First-principles data

DFT-r2SCAN run on L12 Ni3Fe (space group Pm-3m), Bi substituting for Ni, 1 in 24 (remark: doubtful: it includes the strain energy of another functional's geometry) finished: substitution energy = 2.72 eV
DFT-HSE06 run on Mg3Pt12Ag (space group P4/mmm), Zn substituting for Mg (site 1 of 2), 1 in 6 finished: substitution energy = 0.97 eV
DFT-PBEsol run on LaMn7O12 (space group Im-3), Sn substituting for Mn (4-fold site), 1 in 14 (remark: doubtful) finished: substitution energy = 1.33 eV
DFT-r2SCAN run on Ir3TiCa2 (space group P63/mmc), point defect Mn_Ti, sublattice concentration 1/6 (remark: doubtful) finished: substitution energy = 0.93 eV